Simulation summary

purple plague (AuAl2) (Fm-3m, No. 225), molybdenum diffusing by the vacancy mechanism, on the Al sublattice, in a pair with one Al vacancy by PBEsol on r2SCAN geometries (remark: not checked against measurements; a moment differs between the k-meshes; activation energies built on it missed their lab check) => E_m (3D) 2.42 eV
CHOH adsorbed on Mo(321) precovered with 1.2 PhEt per nm², 1.67 nm² cell, PhEt: ethylbenzene by RPBE//rev-vdW-DF2 (remark: the same calculation in rev-vdW-DF2 missed its lab check on clean surfaces; the clean surface's cell may differ in width) => ΔE_ads relative to the clean surface (positive = weaker adsorption) -0.17 eV
amorphous Ga2O3, Ga atom (bonded to 4 O; 3.32 Å from the defect) at an O vacancy holding one H (charge +1; as H on metal; the missing O was bonded to 3 Ga; nearest metals Ga at 1.8 Å, Ga at 2.1 Å, Ga at 2.4 Å, Ga at 3.2 Å and Ga at 3.5 Å) by HSE06 on r2SCAN geometries (remark: such values missed their lab check; a learned potential made the glass) => C_Q(⁷¹Ga) -7.9 MHz
hydroxylated α-cristobalite SiO2(101) (single silanols, 4.9 OH/nm²), reaction O-Si(OEt)3* + H2 → O-SiH(OEt)2* + EtOH (co-reactant's ligand exchange; following O-H* + Si(OEt)4 → O-Si(OEt)3* + EtOH; the grafted Si is bonded to one O of the surface), simulation cell of area 1.63 nm² by r2SCAN+rVV10 (remark: not checked against measurements) => reactant adsorption energy (negative if bound) -0.06 eV, reaction energy from separated reactants to separated products 1.32 eV, energy of reaction with all products still adsorbed, relative to the isolated reactants 0.80 eV, energy cost of releasing the product molecule from the surface into the gas phase 0.52 eV
surface-hydroxylated (0001) α-Al2O3 (areal density of bridging OH = 15.3 nm⁻²), C atom (in C3NiO3; bonded to O and Ni; one of 3 alike) of the adsorbed product of the step Ni(CO)4 → Ni(CO)3* + CO, adsorbed at a surface density of 0.73 × 10¹⁴ per cm² by r2SCAN ΔSCF on r2SCAN+rVV10 geometries (remark: not checked against measurements; the product may have lower forms; less sure, as electrons probably drifted into a level that the hole pulls down) => C 1s binding energy shift relative to C bonded to O and Ni in gas-phase Ni(CO)4 -2.21 eV, final-state contribution to the C 1s core-level shift vs. gas-phase Ni(CO)4 C bonded to O and Ni -1.03 eV
freestanding HfO2 membrane with (111) faces and 6 cation layers, derived from the polar oIII polymorph (Pca2_1), polar axis c, with 1 × (OH⁻ added on the positive face and H⁺ added on the negative face), doped with 1 Si for Hf per 45 Å² cell, dopants in the outermost cation layer at the polarization's positive face by r2SCAN+rVV10 (remark: not checked against measurements; sensitive to the arrangement of H; the k-mesh can miss a band edge) => ionisation energy of the positively polarised face 6.57 eV, ionization potential (IP) of the negative polar face 6.30 eV, electron affinity E_vac − E_C on the side with positive bound polarization charge 1.95 eV, E_ea (negatively polarised face) 1.68 eV, computed bandgap (counting any surface states) 4.62 eV
4H-silicon carbide, gold substitutional on silicon (AuSi), 4H polytype, charge -2, spin 1/2, on the hexagonal site of Si, about Cs symmetry, nucleus: Si with 4 C at 1.82 to 1.90 Å, 3.1 Å from the atom with the most spin, mean of 4 alike by HSE (remark: the isotropic part lacks core polarization) => smallest-magnitude principal value of the ²⁹Si hyperfine tensor 11.5 MHz, ²⁹Si principal hyperfine coupling constant (intermediate in magnitude) 12.1 MHz, ²⁹Si HF tensor principal value A_ii (largest in magnitude) 12.6 MHz
solid Ti(C11H19N2)3(C4H6N3) (C11H19N2 has SMILES CC(C)(C)c1cc(C(C)(C)C)[n-]n1, C4H6N3 has SMILES Cc1n[n-]c(C)n1), molecular crystal, SG P21/c, 4 f.u./primitive cell, disordered structure treated as ordered by r2SCAN+rVV10//rev-vdW-DF2 (remark: the same calculation in rev-vdW-DF2 missed its lab check on differences between like compounds) => static sublimation energy without vibrational contributions 194.7 kJ/mol, latent heat of sublimation at 298 K, estimated by subtracting 2RT from the static energy 189.7 kJ/mol
ScF3(100) at its fivefold site, ligand transfer F* + BCl3 → Cl* + BFCl2, which hands Cl to a top Sc atom (originally bonded to 5 F; already with 1 Cl in place of as many F), cell area 1.62 nm² by r2SCAN+rVV10 (remark: this method missed its lab check on barriers; a higher saddle may lie on the way; a lower path may exist; other bonds change too; the barrier may be largely the molecule's release from another site; the saddle covers only part of the step; the saddle may be that of another motion) => energy barrier from the adsorbed state 0.96 eV, saddle-point energy relative to the separated reactants -0.44 eV, reverse activation barrier relative to an intermediate 0.79 eV
Ni_Cu substitutional defect at the Σ5 (310)[001] symmetric tilt GB in CuAl2 (θ), solute concentration at the boundary of 1 atom/0.91 nm² by GGA-PBEsol (remark: not checked against measurements) => Rice-Wang strengthening energy per solute atom (positive = strengthening, negative = embrittling), solute in its most stable site on either fracture surface 0.01 eV
baddeleyite-type hafnium oxide, scandium-carbon pair (ScHf–CO), charge +2, spin 1/2, on the O site with 3 Hf at a mean 2.08 Å, about C1 symmetry, nucleus: O with 4 Hf at 2.11 to 2.29 Å, 2.54 Å from the atom with the most spin by PBEsol on HSE06 geometries => ¹⁷O Fermi contact term -9.20 MHz, ¹⁷O anisotropic HFCC A_aniso (A∥ = A_iso + 2A_aniso) -2.89 MHz, ¹⁷O C_Q -0.98 MHz, site spin magnetisation (Voronoi-cell integration) 0.024 electrons
CuAl (C2/m, No. 12), nitrogen in an interstitial position (N_i), beta = 125° by r²SCAN (remark: not checked against measurements; a lower pair with a displaced host atom isn't counted) => defect formation energy relative to the lowest-energy N site at the Cu-rich limit where a native defect becomes spontaneous 0.05 eV, formation energy above that of the most favorable N site, for chemical potentials at the middle of their allowed range 0.27 eV
Si(100)-(2×1), with one NH2 and one H on each dimer, and every NH2 on the same side of the row, etch step (*Si)2(*SiH)Si(NH2) + HBr(g) → (*Si)2(*SiH)SiBr + NH3(g) (HBr replacing NH2), 1.18 nm² cell by r2SCAN+rVV10 (remark: a proton is already shared or passed in the adsorbed state) => ZPE correction to E_ads (before reaction) 0.2 eV
CH2CHCH2 adsorbed on Ir(100) by RPBE//rev-vdW-DF2 (remark: the same calculation in rev-vdW-DF2 missed its lab check) => formation energy ΔE_f with respect to gaseous CH4 and H2 2.48 eV
gaseous Sn(OtBu)3, name: tris(tert-butoxo)tin by G0W0@ωB97X-D3(BJ)//ωB97X-D3(BJ) (remark: not checked against measurements) => BE of occupied level 7 (levels counted from the highest, degeneracies grouped) 11.2 eV, BE of occupied level 8 (levels counted from the highest, degeneracies grouped) 12.3 eV, BE of occupied level 9 (levels counted from the highest, degeneracies grouped) 12.6 eV, BE of occupied level 10 (levels counted from the highest, degeneracies grouped) 13.0 eV, BE of occupied level 11 (levels counted from the highest, degeneracies grouped) 13.0 eV, BE of occupied level 12 (levels counted from the highest, degeneracies grouped) 13.5 eV
8-formula-unit perovskite SrZrO3 cell containing 1 Mg and 2 Ta in place of Zr atoms, lowest-energy configuration found, zero stress, space group P-1, pseudocubic axes with a ≤ b ≤ c by PBEsol on r2SCAN+rVV10 geometries (remark: not checked against measurements) => site-averaged aa component of the Sr Born effective charge tensor 2.54 e, average Born effective charge of Sr along the b axis 2.50 e, mean strontium Born dynamical charge along c 2.54 e, site-averaged aa component of the Mg Born effective charge tensor 2.43 e, average Born effective charge of Mg along the b axis 2.61 e, mean magnesium Born dynamical charge along c 2.61 e
Ir(Me-amd)(CO)2 + Si2H6 → Ir(Me-amd)(SiH3)2(CO)2 oxidative addition in the gas phase, Me-amd: N,N'-dimethylacetamidinate by transition-state theory with Eckart tunneling on r2SCAN-D4//ωB97X-D3(BJ) (remark: the same calculation in ωB97M-V missed its lab check on rates; may be far slower at low pressure) => log10 of the high-pressure-limit rate constant (cm³ molecule⁻¹ s⁻¹) at 100 °C -20.7, log10 of the high-pressure-limit rate constant (cm³ molecule⁻¹ s⁻¹) at 200 °C -19.5, log10 of the high-pressure-limit rate constant (cm³ molecule⁻¹ s⁻¹) at 300 °C -18.7, log10 of the high-pressure-limit rate constant (cm³ molecule⁻¹ s⁻¹) at 400 °C -18.1
the aqueous cleavage of the Zr-N bond of Zr(OH)3-NHZr(OH)3 (a cluster model of the oxidised surface of a nitride of Zr) by OH⁻, 3 further explicit waters, etchant at 1 mol/L, hydrolysis by r2SCAN-D4/SMD//B3LYP-D4 (remark: this method missed its lab check; includes the metal's uptake of water; the metal may hold too few waters; forms with a further bridge, which can be much lower, were left out) => Gibbs free energy of the reactant complex relative to the separated reactants at 25 °C -172.1 kJ/mol, relative Gibbs free energy of the Zr–N cleavage TS at 25 °C (separated reactants = 0) -122.3 kJ/mol, ΔG of the product complex vs. separated reactants (25 °C) -210.3 kJ/mol
N at the Cu(111)/B1-TaN(111) CSL interface (Ta termination), one solute atom per 0.72 nm², with TaN strained -2.3% and -2.3% to fit a 13:9 surface-cell match at 13.9° rotation by RPBE (remark: the same calculation in r2SCAN missed its lab check; an idealized interface, with no sites tried inside the TaN; the partner has distorted; the conductor would break within itself first) => effect of solute on work of separation, per solute atom, Rice-Wang (positive = cohesion-enhancing, negative = embrittling), TaN-side fracture surface carrying the solute -2.10 eV
rutile SnO2 (P42/mnm), Ag on Sn's site, charge 0, spin 1/2, about C2h symmetry, nucleus: Sn with 6 O at 2.06 to 2.07 Å, 5.73 Å from the atom with the most spin, mean of 4 alike by HSE (remark: the isotropic part lacks core polarization) => A(¹¹⁹Sn) principal value (smallest in magnitude) 9.48 MHz, ¹¹⁹Sn hyperfine A-tensor eigenvalue with the second-largest absolute value 9.83 MHz, largest-magnitude principal value of the ¹¹⁹Sn hyperfine tensor 9.95 MHz
zinc-blende indium phosphide, hydrogen-boron pair (H_i–B_In), charge +1, C3v symmetry, local vibrational mode: the 2nd highest of 10, 2-fold degenerate by r²SCAN => KE(defect B)/KE(mode) 0.83, mode KE fraction on one P at 1.97 Å from defect B (max. of 3 values) 0.05, squared amplitude of the normalized mass-weighted eigenvector on a P atom 1.97 Å from the defect B, 2nd largest of 3 such values 0.05, fraction of the mode's kinetic energy on a P atom 1.97 Å from the defect's B atom (3rd largest fraction among 3 such atoms) 0.05
[Ge(C3H4O3)(OH)3]- (solvent: water), trigonal bipyramidal, singlet, ligand bound by 1 alcohol O and 1 carboxyl O; ligand, in any protonation state: L-lactate by B3LYP-D4/C-PCM with no outer waters => O–H bond length for the most positively charged H 0.969 Å, zero-point vibrational energy 299.2 kJ/mol, CN(Ge) 5
non-crystalline In-Ga oxide of metal composition In:Ga = 1:2, In atom (bonded to 5 O; to 6 O without the defect; 2.20 Å from the defect) at an O vacancy (charge 0; the missing O was bonded to 2 In and 2 Ga; nearest metals Ga at 1.5 Å, In at 1.8 Å, In at 2.2 Å, Ga at 2.5 Å and Ga at 3.7 Å) by HSE06 on r2SCAN geometries (remark: such values missed their lab check, which had only other elements; a learned potential made the glass) => ¹¹⁵In quadrupole coupling C_Q (eQV_zz/h) -192 MHz
cubic zinc-blende BeO with 16.7% of the cations substituted by Mg, zero stress, one Be40Mg8O48 special quasirandom structure (SQS) by GGA-PBEsol (remark: not checked against measurements) => energy relative to the wurtzite-type (B4) structure 30.6 meV per formula unit
W(110)-(2×1) with 0.5 ML of O in threefold hollow sites, C atom (in C3H9Si; bonded to 3 H and Si; one of 3 alike) of reacted SiMe3Cl (split into C3H9Si (on O) and Cl (on W)), adsorbed at a surface density of 0.88 × 10¹⁴ per cm² by r2SCAN on r2SCAN+rVV10 geometries (remark: other products may be lower) => C Bader charge (ground state) -0.78 e, Bader charge of C with the core hole (hole charge included) -1.45 e, adsorbate's uptake of Bader electrons in response to core ionisation (overstates the charge transfer) 0.25, spread of the C 1s initial-state shifts across like atoms (highest minus lowest) 0.12 eV
short-circuited Mo(110)/wurtzite Al0.67Sc0.33N(0001)/Mo(110) capacitor, 8 cation planes thick, ordered alloy with zigzag chains of the rarer cation, bcc Mo strained to fit the film, abrupt single-domain model, with 1 N removed and 1 O added for each outermost cation at its top interface, polarized toward the top interface by RPBE on r2SCAN+rVV10 geometries (remark: the same calculation in HSE06 missed its lab check) => electron Schottky barrier height with polarization pointing away from the interface 0.73 eV, electron injection barrier at the electrode to which the polarization points 0.77 eV, p-type SBH (polarization away from the interface) 2.12 eV, p-type SBH (polarization into the interface) 2.09 eV
ordered AlSb0.125As0.875 (F-43m, No. 216), sulfur substitutional on arsenic (SAs), ordered alloy, 24g, 4 Al first neighbours averaging 2.47 Å, elemental-reservoir limit with zero chemical potential offsets by rev-vdW-DF2 with HSE06 band edges (remark: not checked against measurements) => defect formation energy E^f for a mid-gap Fermi level -0.62 eV, energetically most favorable charge state, Fermi level halfway between VBM and CBM 1 e
thermal Ni ALD on Ni(111) with Cp2Ni dosed first, CH3CH2I second and H2 third, doses: 10 Pa for 2 s then 100 Pa for 10 s then 100 Pa for 10 s, with 5 s purges by a mean-field microkinetic model on rev-vdW-DF2 (worse than guessing on published processes) (remark: this model missed its lab check; the model has no sink for the precursor's carbon, so any that stays limits growth; no growth of Ni, with solid C favoured; that may be false, as this functional puts deposition too far uphill) => net Ni deposition per ALD cycle at 100 °C 0.15 atoms/nm²
reaction ScSi(s) + SiH3N(CH3)2(g) → ScN(s) + 2 SiC(s) + 9/2 H2(g) by optB88-vdW//rev-vdW-DF2 (remark: not checked against measurements) => electronic contribution to the reaction energy -2.77 eV, Gibbs free energy change at 200 °C for gaseous reactants and products each at 1 bar -5.06 eV, Gibbs free energy change at 300 °C for gaseous reactants and products each at 1 bar -5.39 eV, Gibbs free energy change at 400 °C for gaseous reactants and products each at 1 bar -5.72 eV
amorphous multicomponent oxide with In, Ga and Zn cations in a mole ratio of 1:2:1, O atom (bonded to 1 Ga and 2 Zn at 1.82 to 1.93 Å) (the higher in coupling of 2 such), non-defective cell, melt-quench realization 6 by r2SCAN with semicore states (remark: such values missed their lab check; a learned potential made the glass) => C_Q (e²qQ/h) of ¹⁷O 5.80 MHz
w-aluminum nitride, osmium substitutional on aluminum (OsAl), N↑ − N↓ equivalent to 3 μB at q = -2 and 2 μB at q = -3 by HISS + one-dimensional multiphonon theory with HSE06 coupling (remark: depends on where the coupling is taken; such values missed their lab check badly, and real capture can be far faster) => direct multiphonon electron capture cross-section at 300 K, charge state -2 9.9e-20 cm²
model of the nitrided SiO2–4H-SiC(11-20) interface, O atom (bonded to 1 H at 0.97 Å and 2 Si at 1.74 to 1.75 Å; bonded to the added H; 3.3 Å into the amorphous SiO2 from the interface) at interstitial H (charge +1; 3.1 Å into the amorphous SiO2 from the interface) in a stack by r2SCAN ΔSCF on HSE06 geometries (remark: atoms' shifts narrowly missed their lab check; one small model of the interface) => O 1s CLS vs. the same atom with the defect absent 4.24 eV